Calculations on Zn₂PBr (#115) with hybrid DFT (HSE06) yield a theoretical largest E_g near the Fermi energy of 2.442 eV and a theoretical E_gap (HOMO-LUMO) of 2.442 eV. Calculations on W substituting for Ti in Heusler TiCo2Al (Fm-3m) (1 in 8) with rev-vdW-DF2 yield a density of states within about 0.4 eV of the Fermi energy of 0.611 states/eV per atom, a spin polarization near the Fermi level of 34.13 %, a total spin magnetic moment of the cell of 9.832 μB and a largest atomic spin magnetic moment of 0.707 μB. Calculations on Hf15B3C2N10 (Cm) (far pair) with r2SCAN+SOC yield a density of states within about 0.4 eV of the Fermi energy of 0.210 states/eV per atom. With vdW-DF, we obtain for a two-dimensional crystal of VSn₂S₅Se (#8) (1-layer) (remark: doubtful) an electron work function of 6.15 eV. With DFT-PBEsol, we obtain for the (001) surface of Ti3Ga (Pmmn) (10.2 Å film) an E_surf of 1.97 J/m^2. Calculations on the β-Ni₂P₂O₇(110) surface (slab thickness = 5.0 Å) with DFT (r2SCAN) (remark: not the ground state) yield an electron affinity of 5.20 eV. With DFT-PBEsol, we obtain for a Co atom occupying a Ga lattice site in Ga₂S₂Te (#109) (site fraction 1/16) a substitutional energy of 2.15 eV. With rVV10, we obtain for Sc₂Sb₂Se₃Te₃ (#8) a formation enthalpy of -0.73 eV/atom. Calculations on the (110) surface of Rb2PtH6 (Fm-3m) (6.0 Å film) with sX-LDA yield a theoretical minimum direct energy gap of 4.561 eV. With DFT (r2SCAN), we obtain for the (101) surface of Sr5CaZn4 (P4/mmm) (11.3 Å film) a mean NN distance of 3.251 Å, a slab thickness d between the centres of the outermost atoms of 10.70 Å and a shortest interatomic contact of 2.563 Å. With DFT-PBEsol, we obtain for the Sc₆Ru₅Ag(001) surface (#71) (slab thickness = 6.7 Å) a density of states within about 0.2 eV of the Fermi energy of 0.975 states/eV per atom. Calculations on Pt₃S₄Te₂ (#12) with DFT (r2SCAN) (remark: doubtful: it includes the strain energy of another functional's geometry) yield a formation enthalpy of -0.39 eV/atom. With SevenNet-0 (machine-learned potential), we obtain for a neutral Hf interstitial in HfIrGa5 (P4/mmm) (28-atom cell, from the pure elements) (remark: doubtful: it relaxed to a cell whose proportions differ from the given one's by over 8%) an energy of formation of -0.46 eV. Calculations on the Pt₂Au₂Cu₃(100) surface (#2) (slab thickness = 8.1 Å) with vdW-DF3-opt1 yield an electron work function of 5.28 eV. With DFT (LDA), we obtain for the VMo₃(110) surface (#225) (slab thickness = 6.5 Å) an electron work function of 5.26 eV. Calculations on the Ag₄Sn(101) surface (#87) (slab thickness = 10.6 Å) with DFT (r2SCAN) yield a density of states within about 0.2 eV of the Fermi energy of 0.275 states/eV per atom. With r2SCAN+D3(BJ), we obtain for Ca₅InGa₂ (#140) a density of states within about 0.4 eV of the Fermi energy of 0.706 states/eV per atom. With SCAN+rVV10, we obtain for a two-dimensional crystal of InGaSe₂ (#12) (number of layers: 2) a theoretical energy band gap of 1.58 eV. Calculations on the Ti₃TaW₄(100) surface (#35) (slab thickness = 6.3 Å) with optB88-vdW yield an electron work function of 3.91 eV. With PET-OMat-S (machine-learned potential), we obtain for the MoPAs(110) surface (#12) (slab thickness = 5.9 Å) an E_surf of 1.21 J/m^2. Calculations on the LaYGeSe(11-20) surface (#160) (slab thickness = 4.2 Å) with PET-MAD-S 1.6 (machine-learned potential) yield an E_surf of 0.99 J/m^2. With optB88-vdW, we obtain for neutral Nb on the Mo site (next to 6 As, 3 Mo and 2 Nb) in NbMo₃As₆ (#8) (30-atom supercell, elemental reference states) (remark: doubtful: it includes the strain energy of another functional's geometry) an energy of formation of -0.41 eV. With DFT (LDA), we obtain for a sheet of 1T-PtSe2 (P-3m1) (1 layer) an electron affinity of 4.56 eV. With r2SCAN+rVV10, we obtain for YMn₃Ga₄O₁₂ (#204) (remark: not the ground state; doubtful) a m_e* of 7.33 m₀.